{"formula": "MnTi4", "sg": "I4/m, tetragonal", "case": "in the Ti4Mo lattice", "xc": "HSE03", "computed band gap [eV]": 0.00}
{"formula": "AuPtRhTi", "sg": "Pmmm, orthorhombic", "case": "in the ZrRhPtAu lattice", "xc": "DFT-HSE06", "wavenumber of the lowest-lying optical phonon at the Brillouin zone centre (negative if imaginary) [cm⁻¹]": -100.4}
{"formula": "CoPtCu10", "sg": "C2/m", "case": "at 1.5 GPa", "xc": "DFT-PBEsol", "magnetic moment [Bohr magnetons per atom]": 0.10}
{"formula": "Ag2Li2P2Sr", "sg": "R-3m, rhombohedral", "xc": "WC", "computed minimum direct band gap [eV]": 0.389}